Calculations on V_Ba (q = 0) in BaRuCoO₅ (C2/c) (32 atoms per supercell) with DFT (r2SCAN) (remark: doubtful) yield a net spin moment of the cell of 6 μB and a largest spin moment on one atom of 2.830 μB.
Calculations on the Na₄SnSe₄ (001) surface (P-42₁c) (14.5 Å thick layer) with TM yield an ionization energy of 5.70 eV.
Calculations on C_O (site 1 of 2) in orthorhombic strontium zirconate (Pnma) (site fraction 1/24) with hybrid DFT (HSE06) yield a calculated widest gap near the Fermi level of 2.180 eV, a calculated gap between filled and empty levels of 2.180 eV and a net spin moment of the cell of 2 μB.
With hybrid DFT (HSE06), we obtain for a neutral Al interstitial in Ga3Al3As4Sb2 (Pmm2) (24-atom cell) a calculated widest gap near the Fermi level of 0.280 eV and a calculated gap between filled and empty levels of 0.000 eV.
Calculations on FeCo2Pt5Ni2 (P2/m) with PET-OMat-S (machine-learned potential) yield a lowest optical phonon at the zone centre (negative if imaginary) of 53.16 cm⁻¹.
Calculations on the Ag₂CdSiS₃Se (010) surface (Cm) (3.9 Å thick layer) with DFT (PBEsol) yield a surface energy of 0.41 J/m2.
Calculations on V_Ni (q = 0) in LaNiRhSn₂ (P4/nmm) (supercell size: 30 atoms, reference: pure elements) with hybrid DFT (HSE06) (remark: doubtful: it includes the strain energy of another functional's geometry) yield a defect formation energy of 0.99 eV.
With hybrid DFT (HSE06), we obtain for Ba₄Ti₄P₇N (I-42m) a density of states within about 0.4 eV of the Fermi level of 0.083 states/eV per atom.
With DFT (r2SCAN), we obtain for Mg_Ge in Y₅Ge₃ (P6₃/mcm) (site fraction 1/12) a substitution energy of 3.23 eV.
With SevenNet-l3i5 (machine-learned potential), we obtain for NbMo₃Al₄ (I4mm) a volume of 15.7 Å³/atom.
Calculations on Au substituting for Pb (site 2 of 2) in Pb3Sn2HgSe6 (P-1) (1 in 9) with hybrid DFT (HSE06) yield a density of states within about 0.4 eV of the Fermi level of 0.181 states/eV per atom.
With SOGGA, we obtain for Y₄Ag (I4/mmm) (remark: doubtful: it includes the strain energy of another functional's geometry) an energy of formation of -0.07 eV/atom.
Calculations on Mg_Pd (q = 0) in BaMg₄Pd (Pmma) (24 atoms per supercell) with hybrid DFT (HSE06) yield a density of states within about 0.4 eV of the Fermi level of 0.535 states/eV per atom.
With LDA+SOC, we obtain for Sn substituting for Si (site 2 of 2) in WTiSi2C4 (P3m1) (25% Sn) a density of states within about 0.4 eV of the Fermi level of 0.289 states/eV per atom.
Calculations on the CdHg₂SeTe₂ (100) surface (Cmc2₁) (6.7 Å thick layer) with DFT (LDA) yield an ionization energy of 5.68 eV.
With DFT (r2SCAN), we obtain for Se_Pb (q = 0) (site 1 of 2) in MgPb₄Se₅ (C2/m) (supercell size: 30 atoms, reference: pure elements) a defect formation energy of 2.49 eV.
Calculations on BeAg2SnS4 (I-4) with PET-MAD-S 1.6 (machine-learned potential) yield a shear modulus (Hill average) of 19.68 GPa, a Young's modulus (Hill average) of 53.28 GPa, an elastic constant C11 of 81.93 GPa, an elastic constant C12 of 54.23 GPa, an elastic constant C13 of 51.34 GPa and an elastic constant C33 of 70.65 GPa.
With DFT (PBEsol), we obtain for a (100) thin film of Sr₂Pd₂Bi₃ (approximately 11 Å thick, indexed in the unit cell of the ordered structure) a lattice constant a of 4.486 Å, a lattice constant b of 7.930 Å, a mean distance to the nearest neighbour of 2.840 Å and a height between the outermost atoms of 8.439 Å.
Calculations on SrMg₂Zn₂In₂ (R-3m) with PET-MAD-S 1.6 (machine-learned potential) yield an energy of formation of -0.29 eV/atom.
With r²SCAN+D3(BJ), we obtain for MgPb2I6 (C2/m) a hole mass (harmonic mean over directions) of 0.716 m_e.
With hybrid DFT (HSE06), we obtain for the ScTiIrNi (110) surface (F-43m) (10.9 Å thick layer) a density of states within about 0.2 eV of the Fermi level of 0.525 states/eV per atom.
With hybrid DFT (HSE06), we obtain for Zn_Cr in Ba₂CrNbO₆ (Fm-3m) (site fraction 1/4) (remark: not the ground state) a calculated widest gap near the Fermi level of 3.219 eV, a calculated gap between filled and empty levels of 0.000 eV, a net spin moment of the cell of 8 μB and a largest spin moment on one atom of 2.467 μB.
With DFT (PBEsol), we obtain for a neutral Pt vacancy (site 2 of 3) in WPt5 (Cmmm) (36-atom cell) a density of states within about 0.4 eV of the Fermi level of 0.858 states/eV per atom.
Calculations on SrFe₂P₄ (I4/mmm) with HSE12s yield a density of states within about 0.4 eV of the Fermi level of 0.363 states/eV per atom.
With DFT (r2SCAN), we obtain for InB₄PSb₄ (I-4) a lattice constant a of 8.445 Å and a lattice constant c of 5.366 Å.
With DFT (r2SCAN), we obtain for Ni substituting for Cu in RuCo5Cu2 (P-6m2) (25% Ni) a density of states within about 0.4 eV of the Fermi level of 0.796 states/eV per atom, a spin polarisation near the Fermi level of -47.76 %, a net spin moment of the cell of 20.5 μB and a largest spin moment on one atom of 2.018 μB.
Calculations on the LiTlZnSe₂ (110) surface (C2/m) (11.6 Å thick layer) with DFT (r2SCAN) yield an ionization energy of 5.47 eV.
With HSEsol, we obtain for Ta₃TiMo₂Pt₂ (I4mm) a calculated band gap of 0.00 eV.
With HISS, we obtain for the Gd₂OS₂ (110) surface (P2₁/c) (10.6 Å thick layer) an ionization energy of 5.54 eV.
Calculations on CsRu₂P₂ (I4/mmm) with DFT (PBEsol) yield an elastic constant C33 of 56.13 GPa, an elastic constant C44 of 21.72 GPa, a Poisson's ratio (Hill average) of 0.245, a longitudinal speed of sound in a polycrystal of 4.138 km/s, a transverse speed of sound in a polycrystal of 2.404 km/s and an elastic Debye temperature of 283.0 K.
Calculations on the (10-10) surface of LiTiTe2 (P-3m1) (10.1 Å film) with hybrid DFT (HSE06) (remark: doubtful) yield an electron affinity of 4.45 eV.
Calculations on Hᵢ (q = 0) in LaPO₄ (lanthanum phosphate) (P2₁/c) (24 atoms per supercell) with DFT (PBEsol) yield a net spin moment of the cell of 1 μB and a largest spin moment on one atom of 0.103 μB.